First-principles data

GaInPd₂ (space group No. 123) by DFT (r2SCAN) => lowest zone-centre optic mode frequency (negative when imaginary) 72.67 cm⁻¹
Ni₂HfSi₂ (space group No. 139), at 20 GPa by hybrid DFT (HSE06) => DOS near E_F (about ±0.2 eV) 0.331 states/eV per atom
SnZnLi (space group No. 216) by DFT-PBEsol => cell volume per atom 18.7 Å3/atom
In₅Sb₃Te₃ (space group No. 25) by optB88-vdW (remark: doubtful: it includes the strain energy of another functional's geometry) => formation energy per atom -0.16 eV atom⁻¹
Zr₆C₂N (space group No. 162) by rMS-RPBEl => cell volume per atom 17.1 Å3/atom
Ga4N3As (space group Pmm2) by DFT (r2SCAN) (remark: without LO-TO splitting) => highest-frequency Γ mode without LO–TO splitting 606 cm⁻¹
LaAlSe2 (space group Pmn21) by DFT-PBEsol => formation energy per atom -1.36 eV atom⁻¹
GaZn₂AgSe₄ (space group No. 121), -1.2% uniaxial strain along [110] by hybrid DFT (HSE06) => avg. transverse strain ε_T 0.380 %
GaSeI (space group No. 12) by MS2 (remark: doubtful: it includes the strain energy of another functional's geometry) => formation energy per atom -0.61 eV atom⁻¹
AlCsC₂S₆ (space group No. 148) by DFT (r2SCAN) => ε(0) 9.6
GaPSiS (space group P3m1) by HSEsol => calculated band gap 1.58 eV
AlGaTa₄C₂ (space group No. 187) by DFT-PBEsol => cell volume per atom 14.0 Å3/atom
Si₇C (space group No. 121) by DFT-PBEsol => lowest zone-centre optic mode frequency (negative when imaginary) 157.0 cm⁻¹, mean phonon thermal conductivity κ_ph at a temperature of 300 K 73.79 W/m-K, phonon thermal conductivity κ_ph in the plane normal to c at 300 K 77.58 W/m-K, κ_ph ∥ c at 300 K 66.22 W/m-K, mean phonon thermal conductivity κ_ph at 300 K, excluding phonon-isotope scattering 77.17 W/m-K
Al₅W (space group No. 155), +3.6% uniaxial strain along [1-100] by EAM (force field) (remark: doubtful: it relaxed to a cell whose proportions differ from the given one's by over 8%) => strain energy 3.886 meV per atom, uniaxial stress σ (positive in tension) 1.615 GPa
BiAu₄In₄Sb₃ (space group No. 215) by DFT (r2SCAN) => cell volume per atom 25.5 Å3/atom
LaIrSb2 (space group P4/nmm) by hybrid DFT (HSE06) => DOS near E_F (about ±0.2 eV) 0.363 states/eV per atom